TiRuNiAl (F-43m) by DFT-PBEsol -> density 7.449 g cm⁻³, average nearest-neighbor distance 2.571 Å, a-axis length 5.936 Å, average of the 8 shortest interatomic distances from the Ti site 2.571 Å
SrMgPdGe2 (I-4m2), +4.5% shear strain between [100] and [001] by DFT (LDA) -> density of states within about 0.2 eV of the Fermi energy 0.340 states/eV per atom
tetragonal VRhZn intermetallic (P4/nmm), -3% biaxial strain parallel to (001) by DFT-r2SCAN -> out-of-plane strain normal to (001) 4.367 %
MgSn2S2Se (Immm), on the lattice of MgPb2S2Se by DFT-HSE06 -> calculated min. direct gap 1.267 eV
hexagonal niobium ruthenium silicide (NbRuSi) (P-6m2) by PET-OMAD-S (machine-learned potential) -> bulk modulus 228 GPa
orthorhombic Lu2Mn3NiGa4 intermetallic (C222) by DFT-HSE06 (remark: not the ground state) -> magnetic moment 1.21 μB/atom
Al2NP (P-4m2), -1.6% uniaxial strain along [100] by DFT (LDA) -> volume per atom 14.4 Å3/atom
monoclinic Hg3SeTe2 (C2) by DFT-HSE06 (remark: doubtful: two programs disagree under PBEsol) -> mean Se–neighbor distance (2 nearest neighbors) 2.500 Å
Mo2AsP (Imm2) by DFT-HSE06 -> calculated band gap 0.00 eV
rhombohedral calcium indium arsenide (CaIn2As2) (R-3m) by PET-OMAD-S (machine-learned potential) (remark: without LO-TO splitting) -> highest optical phonon frequency at Γ 204 1/cm
trigonal Sc3Pt2 intermetallic (P-3m1) by PET-OMat-S (machine-learned potential) -> elastic stiffness c44 49.37 GPa, ν (Hill average) 0.327, isotropic aggregate VP 4.379 km s⁻¹, transverse sound velocity vt of the polycrystalline aggregate 2.222 km s⁻¹, Debye temperature ΘD from the average sound velocity 270.5 K
orthorhombic TiWGe2Si2 (F222) by PET-MAD-S 1.6 (machine-learned potential) -> volume per atom 14.5 Å3/atom